| Crystal | Symmetry | System | Theory | Remark | Result | lab value |
|---|---|---|---|---|---|---|
| Ag1 Al1 Mg2 | P6_3/mmc | - | EAM (force field) | without LO-TO splitting | highest zone-center phonon frequency 291 cm⁻¹ | - |
| Rh1 Ru6 | R-3m | - | DFT-HSE06 | - | computed band gap 0.00 eV | - |
| Co1 Mo1 Nb2 | P4/mmm | - | MACE-MPA-0 (machine-learned potential) | - | shear modulus (Hill average) 59.99 GPa; Young's modulus (Hill average) 164.0 GPa; elastic constant C11 330.6 GPa; elastic constant C12 157.6 GPa; elastic constant C13 144.7 GPa; elastic constant C33 295.6 GPa | - |
| Au6 Sn5 | C2/c | - | DFT-PBEsol | - | mean distance from the Au site to its first shell of neighbours 2.910 Å | - |
| CrB3 | R-3m | on the lattice of MoB3 | DFT (LDA) | - | computed band gap 0.00 eV | - |
| Ba1 Ge1 Na2 S1 Se3 | P1 | - | DFT-PBEsol | - | mean electron effective mass 0.44 electron masses | - |
| Ca1 F6 Tc1 | R-3 | - | PET-MAD-S 1.6 (machine-learned potential) | - | lowest optical phonon at the zone centre (negative if imaginary) 57.60 cm⁻¹ | - |
| NaCl-type InP | - | - | DFT-r2SCAN | - | density 5.831 g/cm³; mean distance to the nearest neighbour 2.748 Å; lattice constant a 5.497 Å; mean distance from the P site to its 6 nearest neighbours 2.748 Å | InP (cubic, F-43m): density 4.81 g/cm³ (300 K) |